Calculated properties

r2SCAN run on Ag4Au3 in Immm finished: D(EF) = 0.24 per eV per atom
r2SCAN run on Sc2N in R-3m, no. 166 finished: number of interstitial electrons per formula unit = 0.67
r2SCAN run on La2NiSi3 in P6/mmm, no. 191 finished: Vzz(Ni) = 3.64 ×10²¹ V/m², EFG asymmetry (Ni) = 0.00, size of the Ni NMR quadrupolar coupling CQ = 14.3 MHz, max. NQR freq. (Ni) = 7.13 MHz, Vzz(Si) = 2.43 ×10²¹ V/m², EFG asymmetry (Si) = 0.06
r2SCAN+rVV10 shifted to the HSE06 gap run on C26H24N2O10S2Zn in P-1 finished: real part of the refractive index at 589 nm with the electric field 40° off the a axis = 1.59, index of refraction at 589 nm for light polarized 33° from the c-axis = 1.91, n (λ = 589 nm, E at 50° to b) = 2.11
r2SCAN run on Sc6CuAl5 in Cmmm, no. 65 finished: formation energy per atom = -0.43 eV atom⁻¹
r2SCAN run on Nb2Rh6B in Fm-3m finished: plasma frequency = 3.33 eV, rms Fermi velocity ⟨v_F²⟩^(1/2) = 3.25 ×10⁵ m/s, ρλ = 15.6 ×10⁻¹⁶ Ω m²
r2SCAN+rVV10 shifted to the HSE06 gap run on C11H11Br2NO5 in P-1 finished: lowest photon energy with direct absorption coefficient α_dir ≥ 1 μm⁻¹ = 3.12 eV, calculated absorption onset relative to the band gap = 0.10 eV, lowest photon energy with direct absorption coefficient α_dir ≥ 10 μm⁻¹ = 3.84 eV, direct optical absorption coefficient α at λ = 589 nm = 0.00 per μm, ideal PCE at 0.5 μm absorber thickness (direct transitions only) = 2.0 %
HSE06 run on Rb2NaVBr6 in Fm-3m, no. 225 finished: calculated E_gap = 2.58 eV
r2SCAN run on La4CoAg3 in P4/mmm, no. 123 finished: silver 4d occupation number per atom = 9.7, barycentre of the filled part of the Ag 4d band referenced to the Fermi energy = -5.10 eV
HSE06 run on Li4NiRhO6 in C2, no. 5 finished: calculated smallest direct gap = 1.31 eV
r2SCAN run on MgPtGa6 in C2/m, no. 12 finished: σ_abs/V for a small spherical nanoparticle in water at λ = 400–700 nm = 9.7 μm²/μm³, σ_abs/V for a small spherical nanoparticle in water at λ = 700–1350 nm = 2.8 μm²/μm³
r2SCAN+rVV10 run on Cs3YTh2Te6 in C2/m, no. 12 finished: calculated E_gap = 0.00 eV
r2SCAN+rVV10 shifted to the HSE06 gap run on Cs2HgAlBr5 in I4mm, no. 107 finished: lowest photon energy with direct absorption coefficient α_dir ≥ 1 μm⁻¹ = 4.01 eV, calculated absorption onset relative to the band gap = 0.08 eV, lowest photon energy with direct absorption coefficient α_dir ≥ 10 μm⁻¹ = 4.17 eV, direct optical absorption coefficient α at λ = 589 nm = 0.00 per μm, ideal PCE at 0.5 μm absorber thickness (direct transitions only) = 0.0 %
r2SCAN run on LiVO2(TeO3) in P212121, no. 19 finished: oxygen 2p occupation number per atom = 4.9, band center ε_2p − E_VBM of occupied O states = -2.43 eV
r2SCAN run on LaY3Ru in Cm, no. 8 finished: ruthenium 4d occupation number per atom = 7.5, barycentre of the filled part of the Ru 4d band referenced to the Fermi energy = -2.03 eV
r2SCAN run on ZrO2 in Pnma, no. 62 finished: first-neighbor distance r(Zr–O) = 2.08 Å